First-principles data

Formula  Symmetry  System  Functional  Remark  Result
YCo4Ga  F-43m  -1% uniaxial strain along [001]  DFT-r2SCAN  -  wavenumber of the lowest-lying optical phonon at the Brillouin zone centre (negative if imaginary) 103.0 1/cm
CaSc2In3  P4/mmm  -  DFT-PBEsol  -  single-crystal elastic constant C33 67.60 GPa; single-crystal elastic constant C44 52.73 GPa; intraband plasma frequency ωp (isotropic average) 3.256 eV; bare in-plane plasma frequency ωp,ab 3.605 eV; unscreened plasma frequency along c 2.410 eV; product of resistivity and electron mean free path, averaged over directions 19.32 10⁻¹⁶ Ω m²
HgZn3S3Se  #156  -  DFT-r2SCAN  -  heat of formation -0.7 eV atom⁻¹
AgNiIn2Bi2  #22  -  PBEsol+SOC  -  electronic density of states near the Fermi level (within about 0.2 eV) 0.479 states/eV per atom
A15 Ta3Si  Pm-3n  -  TM  -  electronic density of states near the Fermi level (within about 0.4 eV) 0.909 states/eV per atom
CdSnPAs  #160  -  DFT-HSE06  doubtful: it includes the strain energy of another functional's geometry  heat of formation -0.1 eV atom⁻¹
PtAl4Ge  P4/mmm  -  optB88-vdW  -  heat of formation -0.5 eV atom⁻¹
AgCuAl2Se4  #121  -  PET-OMAD-S (machine-learned potential)  -  single-crystal elastic constant C44 29.67 GPa; ν (Hill average) 0.346; isotropic aggregate VP 4.356 km/s; S-wave velocity of the polycrystalline material 2.112 km/s; Debye temperature from elastic wave velocities 249.8 K
NiAs-type BaO  -  -1.2% uniaxial strain along [1-100]  SG4  -  atomic volume 20 Å3/atom
InAlS3  #161  -1.5% uniaxial strain along [0001]  PET-OMat-S (machine-learned potential)  -  isotropic average of the lattice thermal conductivity tensor at 300 K 3.059 W/mK; 300 K lattice thermal conductivity (LTC) transverse to the c axis 2.728 W/mK; c-axis component of the lattice thermal conductivity tensor at 300 K 3.720 W/mK; average κL at 300 K (isotopically pure) 3.064 W/mK
BaAlInO4  P63  -  DFT-PBEsol  -  highest Γ-point phonon frequency of the simulation cell 910.1 1/cm
zeta′-Au5Sn  -  +1.5% uniaxial strain along [0001]  CHGNet 0.3.0 (machine-learned potential)  without LO-TO splitting  highest optical phonon frequency at Γ 59 1/cm
TaNbPt2Pd8  #12  -  DFT-PBEsol  -  atomic volume 15 Å3/atom
TaNbW2  #225  -  DFT-r2SCAN  -  B0 251 GPa
Ba7SrO8  P-6m2  -  DFT-r2SCAN  -  heat of formation -2.8 eV atom⁻¹
KRbCdSnCl6  #146  -  vdW-DF3-opt2  -  atomic volume 29 Å3/atom